{"compound": "W2Mo2NbCrC6", "space_group": "Cm", "method": "LDA", "remark": "doubtful: it includes the strain energy of another functional's geometry", "enthalpy of mixing ΔH_mix from the Amm2 end members WMoCrC3 and WMoNbC3 [meV/atom]": 6.221}